First-principles data

Formula	Space group	Theory	Result
cubic Sc₃SiC	Pm3̄m	r²SCAN	nearest neighbours (Sc–C) 2.21 Å; nearest neighbours (Sc–Si) 3.12 Å
BaRhIn6	P4/mmm	r²SCAN	width of hyperbolic range 0.00 eV; mean interband ε2 from 800 to 2500 nm 34
monoclinic Zr₂Ta	Cm	r²SCAN	absorption of a small sphere in water (400 to 700 nm) 17 μm²/μm³; absorption of a small sphere in water (700 to 1350 nm) 4.0 μm²/μm³
hexagonal Cs₂NaSb	P6₃/mmc	HSE	calculated band gap 1.06 eV
CaCoTeO6	C2	r2SCAN+U shifted to the HSE06 gap	refractive index at long wavelengths 2.13; electronic permittivity 4.54; refractive index at 589 nm 2.25; birefringence at long wavelengths 0.244; birefringence at 589 nm 0.318; Abbe number 11
trigonal Ti₉O₂N₄	P3̄c1	r²SCAN	states at the Fermi level per eV per atom of its element (Ti 3d) 0.60; states at the Fermi level per eV per atom of its element (O 2p) 0.089; states at the Fermi level per eV per atom of its element (N 2p) 0.073
orthorhombic Y₃Sc₄Ir₄	Immm	r²SCAN	field gradient Vzz (Sc) -0.91 ×10²¹ V/m²; field gradient's asymmetry (Sc) 0.49; quadrupole coupling size (Sc) 4.87 MHz; highest NQR line (Sc) 1.02 MHz
orthorhombic Tb₃Pt₂Ga₉	Immm	r²SCAN	electrons per atom (filled shells, Ga 4p) 2.2; band centre from the Fermi level (filled shells, Ga 4p) -3.68 eV
Ta2Te3	P21/m	r2SCAN+rVV10	resistivity times mean free path along worst axis 97.0 ×10⁻¹⁶ Ω m²
tetragonal ScZrSi	P4/nmm	r²SCAN	mean interband ε2 from 800 to 2500 nm 28
orthorhombic Ba₂LaGaS₅	Cmc2₁	r2SCAN+rVV10	electron density of states mass 0.47 m_e; effective density of conduction states at 300 K 8.2e+18 per cm³; distance to the next conduction band 0.33 eV; hole mass 1.1 m_e; hole density of states mass 1.8 m_e; effective density of valence states at 300 K 6.2e+19 per cm³
rhombohedral SiP	R3m	r2SCAN+rVV10	calculated least direct gap slope with log volume 2.08 eV; hydrostatic bulk modulus 27.2 GPa